Relaxed structures from a DFT study of the reaction Cl* + H* → HCl(g) (recombinative desorption) at two bonded surface atoms (Ga-Cl and As-H) on otherwise clean GaAs(111)A-2×2

They can include metastable forms and reference structures, such as a clean host or a free molecule. Learned potentials proposed many of the starting structures, and made any amorphous part.

A slab (As48ClGa45H10), relaxed in r2SCAN+rVV10 with the first 33 atoms held:
104
Lattice="13.834 0 0 6.917 11.9806 0 0 0 27.5" pbc="T T F"
H 6.917 0 6
H 3.458 1.997 6
H 10.375 1.997 6
H 13.834 3.994 6
H 3.459 5.99 6
H 10.376 5.99 6
H 6.917 7.987 6
H 10.376 9.984 6
H 17.293 9.984 6
As 0 0 7.53
As 6.917 0 7.53
As 3.458 1.997 7.53
As 10.375 1.997 7.53
As 6.917 3.994 7.53
As 13.834 3.994 7.53
As 3.459 5.99 7.53
As 10.376 5.99 7.53
As 6.917 7.987 7.53
As 13.834 7.987 7.53
As 10.376 9.984 7.53
As 17.293 9.984 7.53
Ga 2.306 0 8.345
Ga 9.223 0 8.345
Ga 5.764 1.997 8.345
Ga 12.681 1.997 8.345
Ga 2.306 3.994 8.345
Ga 9.223 3.994 8.345
Ga 5.764 5.99 8.345
Ga 12.681 5.99 8.345
Ga 9.223 7.987 8.345
Ga 16.14 7.987 8.345
Ga 5.764 9.984 8.345
Ga 12.681 9.984 8.345
As 9.222 0 10.766
As 5.73 1.951 10.791
As 12.654 2.044 10.795
As 2.305 3.994 10.767
As 9.278 3.995 10.796
As 5.74 6.034 10.796
As 12.656 5.951 10.791
As 9.224 7.986 10.768
As 16.194 7.988 10.795
As 5.74 9.931 10.792
As 12.653 10.03 10.795
As 9.276 11.979 10.796
Ga 1.144 1.979 11.563
Ga 8.052 2.014 11.552
Ga 4.628 3.995 11.571
Ga 8.062 5.974 11.572
Ga 14.977 6.007 11.564
Ga 11.546 7.989 11.574
Ga 8.061 9.998 11.568
Ga 14.975 9.967 11.565
Ga 18.469 11.973 11.551
Ga 11.534 4.003 11.714
Ga 4.612 7.983 11.721
Ga 11.528 11.979 11.722
As 1.165 2.011 14.018
As 8.05 1.984 14.003
As 4.605 3.993 14.023
As 8.087 6.003 14.026
As 14.995 5.981 14.017
As 11.503 7.969 14.023
As 8.079 9.964 14.024
As 14.987 9.996 14.019
As 18.438 11.961 14.005
As 11.536 4.013 14.131
As 4.613 7.98 14.139
As 11.524 11.977 14.139
Ga 0.007 -0.001 14.791
Ga 10.358 1.98 14.784
Ga 6.927 4.005 14.82
Ga 13.823 7.985 14.796
Ga 3.452 2.018 14.928
Ga 13.864 3.995 14.924
Ga 3.446 5.965 14.929
Ga 6.942 7.979 14.935
Ga 10.37 9.954 14.928
Ga 17.274 9.993 14.915
Ga 13.851 11.979 14.93
Ga 10.355 6 14.98
As 10.41 2.141 17.237
As 6.88 3.999 17.289
As 13.821 7.984 17.294
As 6.95 11.921 17.302
As 7.184 0.023 17.415
As 3.29 2.259 17.414
As 14.183 4.046 17.41
As 17.136 5.757 17.417
As 10.231 6.275 17.424
As 7.214 7.97 17.424
Ga 16.289 7.991 17.446
As 10.24 9.727 17.417
Ga 12.602 10.134 17.45
As 17.148 10.226 17.403
Ga 9.442 11.977 17.446
Ga 5.652 1.868 17.477
Ga 12.798 2.113 17.492
Ga 12.565 5.827 17.481
Ga 5.663 6.136 17.466
Ga 5.663 9.785 17.454
H 9.912 0.842 17.816
Ga 9.237 4.154 18.063
Cl 9.178 3.901 20.241
